{"formula": "antifluorite Na2Se", "sg": "Fm-3m", "case": "+1% biaxial strain in the (110) plane", "xc": "PBEsol+SOC", "calculated band gap [eV]": 1.85}
{"formula": "Al2NP", "sg": "No. 160", "case": "biaxial ε_∥ = +1.5%, (0001) plane", "xc": "PBEsol0", "calculated band gap [eV]": 0.94}
{"formula": "BiSb3Se4Te2", "sg": "Pm", "xc": "r2SCAN+D3(BJ)", "calculated band gap [eV]": 0.60}
{"formula": "GaAl2PN4", "sg": "No. 25", "xc": "LDA", "calculated band gap [eV]": 0.00}
{"formula": "double perovskite Ba2ScNbO6", "xc": "HSE06", "calculated band gap [eV]": 4.13}
{"formula": "LiLaTe2O8", "sg": "No. 82", "xc": "HSE06@PBE", "calculated band gap [eV]": 3.93}
{"formula": "VMo3Ge4Si4", "sg": "Imm2", "case": "+2.4% biaxial strain in the (001) plane, other dimensions held", "xc": "PBE", "calculated band gap [eV]": 0.00}
{"formula": "AlBNAs", "sg": "No. 25", "case": "P = 4 GPa", "xc": "TPSS", "calculated band gap [eV]": 0.00}
{"formula": "As2Te3", "case": "sheet", "xc": "PBEsol", "calculated band gap [eV]": 0.53}
{"formula": "GeSb2Se4", "case": "2D sheet, under an in-plane biaxial strain of -0.8%", "xc": "HSE06@PBE", "calculated band gap [eV]": 0.60}
{"formula": "paraelectric LN", "xc": "r²SCAN", "calculated band gap [eV]": 2.98, "experimental value": "LiNbO3 (trigonal, R3c): band gap 4.2 eV (single crystal)"}
{"formula": "BiSbS3", "case": "2D sheet, -0.75% in-plane uniaxial strain perpendicular to the shortest lattice vector", "xc": "HSE06@PBE", "calculated band gap [eV]": 1.41}
{"formula": "Na3H6NbO7", "sg": "No. 146", "xc": "r²SCAN", "calculated band gap [eV]": 5.05}
{"formula": "rock-salt strontia", "case": "P = 4 GPa", "xc": "TPSS", "calculated band gap [eV]": 3.43, "experimental value": "SrO (Fm-3m) at ambient pressure: band gap 5.77 eV"}
{"formula": "NiFe intermetallic", "sg": "No. 74", "xc": "LDA", "calculated band gap [eV]": 0.00}
{"formula": "Mg2SiO4 (dimagnesium silicate)", "sg": "No. 139", "case": "P = 10 GPa", "xc": "PBE", "calculated band gap [eV]": 3.97, "experimental value": "Mg2SiO4 (forsterite, Pnma) at ambient pressure: band gap 8.7 eV (300 K, normal-incidence specular reflectance)"}